Calculated properties

r2SCAN+rVV10//rev-vdW-DF2 gives the reaction Al(CH3CH(CH2)CH3)3* → Al(CH3CH(CH2)CH3)2* + CH3CH(CH2)CH3* on Al/Ni-terminated NiAl(110) precovered with 3.0 (Cp) per nm² (1.64 nm² cell) (remark: the same calculation in rev-vdW-DF2 missed its lab check on clean surfaces' barriers; the barrier may be too high, as the path starts above the reactants' lowest state; the saddle has no imaginary mode on a rigid slab) an E<sub>a</sub>,app (from the gas-phase reactant) of 0.68 eV.
rev-vdW-DF2 predicts that splitting of chemisorbed HCl into chlorine and hydrogen adatoms on Mo(110) pre-covered by chlorine at 8.0 atoms/nm² (1.12 nm² cell) (remark: this method missed its lab check on clean surfaces' barriers; the layer rearranges into a higher form than its reference, and a lower one may exist; any barrier to entering the layer is left out; the saddle is mainly another motion than the bond's breaking) has an E<sub>a</sub>,app (from the gas-phase reactant) of 0.21 eV.
RPBE//rev-vdW-DF2 gives C<sub>2</sub>H<sub>6</sub>* → C<sub>2</sub>H<sub>5</sub>* + H* on Co/Si-terminated CoSi(100) an E<sub>a</sub>,app (from the gas-phase reactant) of 0.99 eV.
optB88-vdW//rev-vdW-DF2 gives the reaction Rh(acac)3* → Rh(CH3C(O)CHC(CH2)O)(acac)2* + H* on Rh(111) precovered with 1.3 acac per nm² (1.57 nm² cell, acac: acetylacetonate) (remark: the same calculation in rev-vdW-DF2 missed its lab check on clean surfaces' barriers; any barrier to entering the layer is left out) an E<sub>a</sub>,app (from the gas-phase reactant) of -1.55 eV.
RPBE//rev-vdW-DF2 gives the reaction SiBr2Cl2* → SiBrCl2* + Br* on Si-terminated tetragonal MoSi2(112) an E<sub>a</sub>,app (from the gas-phase reactant) of 0.90 eV.
RPBE//rev-vdW-DF2 gives the reaction Ru(tmm)(CO)3* → Ru(CO)3* + tmm* on Ru(0001) precovered with 10.1 H per nm² (1.59 nm² cell, tmm: trimethylenemethane) (remark: the search may have missed a lower arrangement of the layer; DFT didn't follow the whole path) an E<sub>a</sub>,app (from the gas-phase reactant) of 0.33 eV.
r2SCAN+rVV10//rev-vdW-DF2 predicts that the reaction (CH3)3CNH2* → CH3C(CH2)(CH3)NH2* + H* on Ir(111) precovered with 11.6 F per nm² (1.03 nm² cell) (remark: the same calculation in rev-vdW-DF2 missed its lab check on clean surfaces' barriers; any barrier to entering the layer is left out) has an E<sub>a</sub>,app (from the gas-phase reactant) of -3.55 eV.
rev-vdW-DF2 predicts that the reaction Cu(hfac)2* → Cu(CF3C(O)CC(CF3)O)(hfac)* + H* on Al-terminated θ-CuAl2(001) precovered with 15.9 Al per nm² (1.83 nm² cell, hfac: hexafluoroacetylacetonate) (remark: this method missed its lab check on clean surfaces' barriers; only an estimate, as no saddle converged) has an E<sub>a</sub>,app (from the gas-phase reactant) of -2.25 eV.
r2SCAN+rVV10//rev-vdW-DF2 gives the reaction Ru(acac)2(CO)2* → Ru(acac)2(CO)* + CO* on Al-terminated RuAl(100) precovered with 1.9 acac per nm² (1.61 nm² cell, acac: acetylacetonate) (remark: the same calculation in rev-vdW-DF2 missed its lab check on clean surfaces' barriers; the barrier may be too high, as the path starts above the reactants' lowest state; the saddle has no imaginary mode on a rigid slab; any barrier to entering the layer is left out) an E<sub>a</sub>,app (from the gas-phase reactant) of -1.79 eV.
RPBE//rev-vdW-DF2 gives the reaction CH3CH2CH2CH3* → CH3CH2CH2CH2* + H* on Ni/Si-terminated NiSi(010) (axes b < a < c) an E<sub>a</sub>,app (from the gas-phase reactant) of 1.77 eV.
optB88-vdW//rev-vdW-DF2 gives SiO_ads → O_ads + Si_ads on IrAl(110), Al/Ir-terminated (remark: the same calculation in rev-vdW-DF2 missed its lab check; only an estimate, as no saddle converged) an E<sub>a</sub>,app (from the gas-phase reactant) of -2.29 eV.
optB88-vdW//rev-vdW-DF2 gives the reaction Al(CH3)2Cl* → Al(CH3)2* + Cl* on Al-terminated γ-TiAl(110) precovered with 8.8 Cl per nm² (1.37 nm² cell) (remark: the same calculation in rev-vdW-DF2 missed its lab check on clean surfaces' barriers; the barrier may be far too high, as the path may not begin at the reactant's lowest pose; the surface itself rearranges; counts from the reactant's rearranged layer; the search may have missed a lower arrangement of the layer; may include a further rebuilding of the surface; the layer is metastable; getting through the layer probably has a higher barrier) an E<sub>a</sub>,app (from the gas-phase reactant) of 0.91 eV.
RPBE//rev-vdW-DF2 gives SiBrCl<sub>3</sub>* dissociation into SiCl<sub>3</sub>* and Br* on the Si-terminated C49-TiSi<sub>2</sub>(021) surface (a < c < b) (remark: the saddle is mainly another motion than the bond's breaking) an E<sub>a</sub>,app (from the gas-phase reactant) of 1.17 eV.
optB88-vdW//rev-vdW-DF2 predicts that the bond scission step C<sub>2</sub>H<sub>4</sub>* → CH<sub>2</sub>CH* + H* on the Al/Sc-terminated (111) facet of Al<sub>3</sub>Sc at an initial coverage of 13.8 N* per nm² (1.16 nm² cell) (remark: the same calculation in rev-vdW-DF2 missed its lab check on clean surfaces' barriers; the layer has a lower arrangement that the search missed; the barrier may be too high, as the path starts above the reactants' lowest state; the surface itself rearranges; counts from the reactant's rearranged layer; the top may be too high, as its layer is in a higher form than the reactant's; the layer is metastable) has an E<sub>a</sub>,app (from the gas-phase reactant) of 0.44 eV and a transition-state destabilisation relative to the clean surface, both energies referenced to the gas (positive = less stable) of 0.37 eV.
r2SCAN+rVV10//rev-vdW-DF2 predicts that the reaction SiI3OC(CH3)(CHC(CH3)(O))* → acac* + SiI3* on Ru/Si-terminated CsCl-type RuSi(110) (acac: acetylacetonate) (remark: the same calculation in rev-vdW-DF2 missed its lab check; it probably has a faster way to split; only an estimate, as no saddle converged) has an E<sub>a</sub>,app (from the gas-phase reactant) of -1.12 eV.
optB88-vdW//rev-vdW-DF2 gives the elementary step *SiCl<sub>3</sub>OC(CH<sub>3</sub>)(CHC(CH<sub>3</sub>)(O)) → *acac + *SiCl<sub>3</sub> over Si-terminated RhSi(011) (MnP-type cell with b < a < c) (acac: acetylacetonate) (remark: the same calculation in rev-vdW-DF2 missed its lab check) an E<sub>a</sub>,app (from the gas-phase reactant) of -0.60 eV.
optB88-vdW//rev-vdW-DF2 gives surface decomposition of Ta(CH<sub>3</sub>)<sub>3</sub>Cl<sub>2</sub>* to Ta(CH<sub>3</sub>)<sub>3</sub>Cl* + Cl* on the Al termination of Al<sub>3</sub>Ta(110) (remark: the same calculation in rev-vdW-DF2 missed its lab check) an E<sub>a</sub>,app (from the gas-phase reactant) of -0.43 eV.
RPBE//rev-vdW-DF2 gives C<sub>2</sub>H<sub>6</sub>* -> 2 CH<sub>3</sub>* on Si-terminated tetragonal WSi<sub>2</sub>(112) an E<sub>a</sub>,app (from the gas-phase reactant) of 2.15 eV.
RPBE//rev-vdW-DF2 gives the reaction SiF3CH3* → CH3* + SiF3* on Ni-terminated δ-Ni2Si(100) (axes b < a < c) an E<sub>a</sub>,app (from the gas-phase reactant) of 1.15 eV.